First-principles data

Q: What does r²SCAN give for Mo3TiAs4 (Pm, no. 6)?
A: The field gradient Vzz (Ti) is -1.40 ×10²¹ V/m², the field gradient's asymmetry (Ti) is 0.95, the quadrupole coupling size (Ti) is 8.36 MHz and the highest NQR line (Ti) is 1.62 MHz.

Task: estimate the r²SCAN result for D019 YMg3 (P63/mmc).
Answer: volume 25.1 Å³/atom

Task: estimate the r²SCAN result for AuYSi2 (Cmcm, no. 63).
Answer: electrons per atom (filled shells, Y 4d) 2.2, band centre from the Fermi level (filled shells, Y 4d) -2.96 eV, electrons per atom (filled shells, Au 5d) 9.6, band centre from the Fermi level (filled shells, Au 5d) -6.06 eV, electrons per atom (filled shells, Si 3p) 3.1 and band centre from the Fermi level (filled shells, Si 3p) -4.49 eV

Q: What does r²SCAN+rVV10 give for C5H6N4O3 (P21/c)?
A: The energy of formation is -0.34 eV/atom.

Q: What does r²SCAN give for CuSc2Si2 (C2/m, no. 12)?
A: The bulk modulus is 115 GPa.

Task: estimate the r²SCAN+rVV10 result for C15H19NO3S (P-1, no. 2).
Answer: mean Bader charge (C) 0.23 e, mean Bader charge (H) 0.07 e, mean Bader charge (O) -1.19 e, mean Bader charge (N) -1.07 e and mean Bader charge (S) -0.02 e

Task: estimate the r²SCAN result for Ta3SnSe6 (P63/mcm, no. 193).
Answer: field gradient Vzz (Sn) 0.93 ×10²¹ V/m², field gradient's asymmetry (Sn) 0.00, field gradient Vzz (Se) 6.27 ×10²¹ V/m² and field gradient's asymmetry (Se) 0.36

Q: What does r²SCAN+rVV10 give for InCdBr3 (Pnma, no. 62)?
A: The elastic constant (C11) is 25.0 GPa, the elastic constant (C12) is 17.9 GPa, the elastic constant (C13) is 15.2 GPa, the elastic constant (C22) is 40.3 GPa, the elastic constant (C23) is 16.4 GPa and the elastic constant (C33) is 34.7 GPa.

Q: What does r²SCAN give for Ni3PtSi2 (P4mm)?
A: The mean interband ε2 from 800 to 2500 nm is 33.

Q: What does HSE06 give for FeAsO2Cl (P21/m, no. 11)?
A: The sizes of the largest moments within atomic spheres (Fe) is 3.50 μB.

Task: estimate the r²SCAN result for Ga2Ag4Ca (P42/mnm, no. 136).
Answer: states at the Fermi level per eV per atom of its element (Ca 3d) 0.40, states at the Fermi level per eV per atom of its element (Ag 4d) 0.063, states at the Fermi level per eV per atom of its element (Ga 4s) 0.054 and states at the Fermi level per eV per atom of its element (Ga 4p) 0.68

Q: What does r²SCAN give for HgCrSe2O8 (C2/m, no. 12)?
A: The energy above hull is 123 meV/atom, the cohesive energy is 3.56 eV/atom, the density is 5.21 g/cm³ and the formation energy with spin-orbit coupling is -0.902 eV/atom.

Task: estimate the r²SCAN result for gadolinium titanate (Fd-3m, no. 227).
Answer: distance to the next valence band of its spin 0.00 eV

Q: What does r²SCAN give for PdIrZrHf (F-43m, no. 216)?
A: The colour CIELAB (L*) is 74, the colour CIELAB (a*) is 9, the colour CIELAB (b*) is 26 and the colour CIELAB (C*) is 27.

Q: What does r²SCAN give for SnInAu3 (Pmmn, no. 59) (remark: metallic, and in good metals electrons carry most of the heat)?
A: The bulk over shear modulus is 8.36, the longitudinal sound speed is 2.78 km/s, the transverse sound speed is 0.89 km/s, the mean sound speed is 1.02 km/s, the Debye temperature is 109 K and the minimum lattice thermal conductivity is 0.33 W/(m K).

Q: What does r²SCAN give for Mn2CaAs2 (I4/mmm, no. 139) (remark: elastically unstable)?
A: The elastic constant (C11) is 114 GPa, the elastic constant (C12) is 23.5 GPa, the elastic constant (C13) is 29.0 GPa, the elastic constant (C33) is 80.1 GPa, the elastic constant (C44) is -7.6 GPa and the elastic constant (C66) is 28.9 GPa.

Q: What does r²SCAN+U give for Na2BaMnP2O8 (P-3m1, no. 164)?
A: The mean spins with what they induce (Mn) is 5 μB.

Task: estimate the r²SCAN result for Np3PS2 (Immm, no. 71).
Answer: energy of formation -1.92 eV/atom

Q: What does r²SCAN give for Sn3La10Te3 (P-62m, no. 189)?
A: The net moment is 0.20 μB/atom.

Task: estimate the HSE06 result for Na3Sc2TiTe6 (C2/m).
Answer: computed least direct gap 1.27 eV and computed band gap with spin-orbit coupling 1.08 eV

Task: estimate the HSE06 result for Ba6Sb2PN (P21/c).
Answer: computed least direct gap 1.36 eV, computed band gap with spin-orbit coupling 1.35 eV and computed least direct gap with spin-orbit coupling 1.35 eV

Q: What does HSE06 give for CdTl2Rb2F6 (C2/m, no. 12)?
A: The computed band gap is 4.81 eV.

Q: What does r²SCAN+U give for CoRbF4 (P-1, no. 2)?
A: The largest spin moment within a sphere is 3.05 μB.

Task: estimate the r²SCAN result for the 237Np Mössbauer effect in NpBa2Cs2O6 (C2/m, no. 12).
Answer: isomer shift against NpAl2 (Np) -59 mm/s

Q: What does r²SCAN give for AlZrCo2 (Fm-3m, no. 225) (remark: metallic, and in good metals electrons carry most of the heat)?
A: The bulk over shear modulus is 1.52, the longitudinal sound speed is 6.35 km/s, the transverse sound speed is 3.76 km/s, the mean sound speed is 4.16 km/s, the Debye temperature is 513 K and the minimum lattice thermal conductivity is 1.3 W/(m K).

Q: What does r²SCAN+rVV10 give for SiP2S6 (R3, no. 146)?
A: The bulk modulus is 31 GPa.

Task: estimate the r²SCAN result for Pt10LaCa (Pmmm, no. 47).
Answer: states at the Fermi level 0.64 per eV per atom

Task: estimate the r²SCAN result for SnAuMg4 (R-3m, no. 166).
Answer: resistivity times mean free path along worst axis 16.8 ×10⁻¹⁶ Ω m²

Q: What does r²SCAN give for Y2ScAl (P4mm)?
A: The volume is 26.4 Å³/atom.

Q: What does r²SCAN give for Al10Mg7 (R-3m, no. 166)?
A: The colour CIELAB (L*) is 93, the colour CIELAB (a*) is 0.00, the colour CIELAB (b*) is 0.00 and the colour CIELAB (C*) is 0.00.

Task: estimate the r²SCAN+rVV10 result for BiLiNa2Br6 (R3, no. 146).
Answer: distance to the next valence band 0.37 eV

Task: estimate the r²SCAN+U+rVV10 result for CrLiCs2I6 (P-3m1, no. 164).
Answer: nearest neighbours (Cr–I) 2.77 Å, nearest neighbours (Li–I) 2.91 Å and nearest neighbours (Cs–I) 4.02 Å